DFT results

At the DFT (r2SCAN) level, TlLi$_2$BiCl$_6$ (thallium lithium bismuth chloride) in No. 148 shows a formation energy of -1.5 eV/atom.
At the optB86b-vdW level, Ca$_4$Se$_3$ (calcium selenide) in No. 166 (remark: doubtful: it includes the strain energy of another functional's geometry) shows a formation energy of -1.8 eV/atom.
At the MACE-MPA-0 (machine-learned potential) level, Sc$_4$PtZnAlGa in No. 160 shows a formation energy of -0.7 eV/atom.
According to DFT-PBEsol, intermetallic Ba$_2$Ni$_2$Al in No. 71 has a formation energy of -0.1 eV/atom.
At the PET-MAD-S 1.6 (machine-learned potential) level, InGa$_3$Al$_4$As$_8$ (indium gallium aluminum arsenide) in No. 5 shows a formation energy of -0.5 eV/atom.
At the DFT-PBEsol level, K$_2$SrPbI$_6$ (potassium strontium lead iodide) in No. 225 shows a formation energy of -1.4 eV/atom.
At the hybrid DFT (HSE06) level, Pt3CoGe4 in Pm shows a formation energy of -0.5 eV/atom.
At the MACE-MPA-0 (machine-learned potential) level, intermetallic Ni$_2$Cu$_3$Ag$_3$Al$_2$ in No. 6 shows a formation energy of 0.1 eV/atom.
At the DFT (r2SCAN) level, intermetallic Sc$_4$CoAg$_2$Ga in No. 166 shows a formation energy of -0.4 eV/atom.
At the hybrid DFT (HSE06) level, SrAuZn2Ga in I4mm shows a formation energy of -0.4 eV/atom.
At the DFT-PBEsol level, In$_5$As$_3$S$_3$ in No. 25 shows a formation energy of -0.3 eV/atom.
At the DFT (LDA) level, Ta2ReS4Se2 in P3m1 (remark: doubtful: it includes the strain energy of another functional's geometry) shows a formation energy of -0.9 eV/atom.
According to PET-OMat-S (machine-learned potential), intermetallic FeCo$_2$Ni$_2$Pt in No. 38 (ordered Amm2 structure with 50% unlike-atom pairs) has a formation energy of -0.1 eV/atom.
According to BEEF-vdW, Au$_2$AsBi in No. 122 (remark: doubtful: it includes the strain energy of another functional's geometry) has a formation energy of 0.2 eV/atom.
According to DFT-PBEsol, MoCu5 in Cmmm has a formation energy of 0.2 eV/atom.
According to hybrid DFT (HSE06), intermetallic IrNi in No. 141 has a formation energy of 0.1 eV/atom.
At the DFT-PBEsol level, CoLi7 in Fm-3m (remark: not the ground state) shows a formation energy of 0.2 eV/atom.
According to mBEEF, Au$_5$Zn$_4$Ge (gold zinc germanide) in No. 123 (remark: doubtful: it includes the strain energy of another functional's geometry) has a formation energy of -0.2 eV/atom.
At the DFT (r2SCAN) level, Ba$_2$ZnWO$_6$ (barium zinc tungsten oxide) in No. 166 shows a formation energy of -2.7 eV/atom.
At the LAK level, Ag$_2$InGaS$_4$ (silver indium gallium sulfide) in No. 121 (remark: doubtful: it includes the strain energy of another functional's geometry) shows a formation energy of -0.7 eV/atom.
According to DFT-PBEsol, intermetallic Ag$_5$Cu in No. 123 has a formation energy of 0.0 eV/atom.
According to DFT-PBEsol, AuRhGeS$_4$ in No. 74 has a formation energy of -0.4 eV/atom.
At the DFT (r2SCAN) level, CaMgCu$_2$Sb$_2$ (calcium magnesium copper antimonide) in No. 164 shows a formation energy of -0.5 eV/atom.
At the DFT-PBEsol level, LaIrCoSi2 in I-4m2 shows a formation energy of -0.9 eV/atom.
According to RPA@r2SCAN, LiSnNO in No. 59 (remark: doubtful: it includes the strain energy of another functional's geometry) has a formation energy of -1.1 eV/atom.
According to DFT-PBEsol, In$_2$Ga$_5$P$_6$Sb in No. 160 has a formation energy of -0.3 eV/atom.
According to PET-OMat-S (machine-learned potential), intermetallic AgAu$_5$Ga$_2$Bi$_2$ in No. 156 has a formation energy of 0.0 eV/atom.
At the SG4 level, ZnIrBr$_6$ (zinc iridium bromide) in No. 147 (remark: doubtful: it includes the strain energy of another functional's geometry) shows a formation energy of -0.4 eV/atom.
At the r2SCAN+D3(BJ) level, Zn$_2$GeTe$_4$ in No. 121 (remark: doubtful: it includes the strain energy of another functional's geometry) shows a formation energy of -0.3 eV/atom.
According to PET-OMat-S (machine-learned potential), intermetallic FeCoPt in No. 62 has a formation energy of -0.1 eV/atom.
At the DFT (r2SCAN) level, Pb4Se5S in C2/m (remark: doubtful: it relaxed to a cell whose proportions differ from the given one's by over 8%) shows a formation energy of -0.4 eV/atom.
According to RPA@r2SCAN, HfTi$_2$N (hafnium titanium nitride) in No. 65 has a formation energy of -1.0 eV/atom.